formula & space group & case & theory & remark & result \\
\hline
amorphous InGaZnO4 & - & O atom (bonded to 2 In, 1 Ga and 1 Zn; 2.73 Å from the defect) at an O vacancy holding one H (charge -1; as H on metal; the missing O was bonded to 1 In and 2 Zn; nearest metals Zn at 1.9 Å, In at 2.2 Å, Zn at 2.4 Å, Ga at 3.0 Å and Zn at 3.5 Å) & HSE06 on r²SCAN geometries & such values missed their lab check; a learned potential made the glass; metals trap two of the electrons, and in HSE06 such forms are almost never as stable as charge +1 & ¹⁷O quadrupole coupling constant (C_Q) 2.45 MHz \\
gas-phase reaction Hf(CH3)2Cp2 + cyclo[OSiH2OSiH2] → Hf(OSiH2OSiH2(cyclo[CHCHCHCHCH]))(CH3)2Cp & - & second reactant: a molecular model of a siloxane ring of two Si; surface modeled: silica & transition-state theory with Eckart tunneling on PW6B95-D3(BJ)//ωB97X-D3(BJ) & not checked against measurements & log10 of the high-pressure-limit rate constant (cm³ molecule⁻¹ s⁻¹) at 100 °C -25.3; log10 of the high-pressure-limit rate constant (cm³ molecule⁻¹ s⁻¹) at 200 °C -23.2; log10 of the high-pressure-limit rate constant (cm³ molecule⁻¹ s⁻¹) at 300 °C -21.8; log10 of the high-pressure-limit rate constant (cm³ molecule⁻¹ s⁻¹) at 400 °C -20.7 \\
electron ionization of gaseous HfCl(NH₂) with neutral loss of HfCl to leave NH₂⁺ and 2 free electrons & - & - & r²SCAN-D4//ωB97X-D3(BJ) & not checked against measurements; the spin-orbit correction may lower a closed shell slightly too much & thermochemical reaction threshold ΔE(0 K) 15.63 eV \\
Ge-I & - & Hf_{Ge} defect, zero net charge, vacancy-interstitial-type complex with hafnium off-center, concentration 1x10^20 cm^-3 & HSE06 (partly with r²SCAN force constants) + T-matrix and Boltzmann transport & the same calculation in r2SCAN missed its lab check; rough, as its electronic state depends on the k-points & LTC at room temperature with a 20 nm boundary MFP 5.01 W/(m K); LTC at room temperature with a 100 nm boundary MFP 7.38 W/(m K); LTC at room temperature with a 1000 nm boundary MFP 9.48 W/(m K) \\
the gas-phase dissociative ionization e⁻ + BiMe2 → BiMe + CH3⁺ + 2 e⁻ & - & - & PBE0-D3(BJ)//ωB97X-D3(BJ) & not checked against measurements & thermochemical reaction threshold ΔE(0 K) 11.77 eV \\
Σ25 (430)[001] symmetric tilt grain boundary in rock-salt MgO & - & - & DFT (r2SCAN) & from thin grains and few k-points, so it can be tenths of an eV off; the two grains' band edges are offset, which narrows the gap; may depend on the cell's size & theoretical energy gap 4.39 eV \\
monoclinic HfZrO₄ & #7 & W_{Hf} defect, spin magnetic moments of 1 and 2 μB in charge states +1 and 0, respectively & DFT (r2SCAN) & such energies were too low in their lab check & vertical luminescence energy for conduction-band electron capture, initial defect charge +1 0.86 eV; vertical defect-to-conduction-band transition energy, initial charge 0 2.56 eV \\
monoclinic Ga₂O₃ & - & Pt_{Ga} defect, Ga sublattice position coordinated by 6 O atoms, mean separation 2.00 Å, total spin magnetization 0 μB (charge state +1), 1 μB (charge state 0) & DFT (r2SCAN) & - & mass-weighted displacement ΔQ between charge states +1 and 0 2.24 amu^½ Å; largest atomic displacement between the +1 and 0 charge states 0.28 Å \\
gaseous RuO2(OH)⁻ & - & singlet, anion of: hydroxodioxoruthenium & ωB97X-D3(BJ) & - & Hirshfeld charge on Ru 0.33 e; Hirshfeld charge on each terminal O atom bonded to the central Ru -0.48 e; Hirshfeld charge on the OH ligand -0.36 e \\
cobalt–technetium neutral-atom pair in isolation & - & lowest electronic state obtained, classical binary collision, repulsive part of the potential only, energy in the centre-of-mass frame & scalar-relativistic CCSD(T) & not checked against measurements; less sure, as one determinant describes the pair poorly & momentum-transport cross section for collisions at 100 eV 3.62 Å²; momentum-transport cross section for collisions at 300 eV 2.36 Å²; momentum-transport cross section for collisions at 1000 eV 1.36 Å²; momentum-transport cross section for collisions at 3000 eV 0.734 Å² \\
single molybdenum atom substituted into the iridium lattice 1.8 Å beneath the (100) face & - & - & BEEF-vdW on rescaled rev-vdW-DF2 geometries & the same calculation in rev-vdW-DF2 missed its lab check on pure metals; the real surface reconstructs, unlike this one & substitutional formation energy E_form (Mo supplied by solid molybdenum, Ir removed to solid iridium) -1.36 eV; segregation energy ΔE_seg referenced to a like site 3.8 Å beneath the surface (negative values favour this site) -0.43 eV \\
4H-SiC(0001) that is otherwise covered with H & - & reaction NH3(g) → NH2* + H* (dissociative adsorption) at two neighbouring top atoms (bare Si and bare Si), 0.98 nm² surface cell & HSE06-D3(BJ)//r²SCAN+rVV10 & not checked against measurements; its electronic state is in doubt & reactant adsorption energy (negative if bound) -1.92 eV; ΔE_rxn from the separated reactants to the product -3.81 eV \\
the gas-phase dissociative electron attachment e⁻ + AsOBr3 → AsBr3⁻ + O & - & - & B2GP-PLYP-D3(BJ)//ωB97X-D3(BJ) & not checked against measurements & thermochemical reaction threshold ΔE(0 K) 1.03 eV \\
wurtzite GaN & - & Wᵢ defect, charge +3, spin 1/2, about Cs symmetry, nucleus: Ga with 4 N at 1.86 to 2.12 Å and 1 Ga at 2.48 Å, 3.29 Å from the atom with the most spin, mean of 2 alike & PBEsol on HSE06 geometries & - & ⁶⁹Ga quadrupolar coupling constant CQ -38.9 MHz; N↑ − N↓ in the atom's Voronoi cell 0.010 electrons \\
InP (F-43m) with Te on 3.7% of the P sites (7.3×10²⁰ cm⁻³) & - & periodic array of neutral dopants, at the undoped r2SCAN+rVV10 lattice, no spin-orbit coupling & DFT (r2SCAN) & the same calculation in HSE06 missed its lab check & rigid-band blue shift of the absorption edge of the undoped host at the same electron density 1.036 eV; optical mass m_opt of the unperturbed host bands filled to the same electron concentration 0.276 m0; unscreened plasma energy of the undoped host in the rigid-band approximation at the same electron concentration 1.90 eV \\
bare TiN(100) & - & RuO4 adsorbed on a full inhibitor layer of 3-hexyne (bound by hexyne → C6H9* + ½ H2; 2.8 per nm²), 1.78 nm² cell, gas at 10 Pa & transition-state theory on rev-vdW-DF2//r²SCAN+rVV10 & not checked against measurements; its electronic state is in doubt; with estimated vibrations & log10 θ_mol,eq (fractional, non-reactive) at 250 °C 0.0 \\